[DFT (r2SCAN)] Mn2Rh3Ge in P-3m1 (remark: without LO-TO splitting): highest-frequency Γ mode without LO–TO splitting = 259 cm-1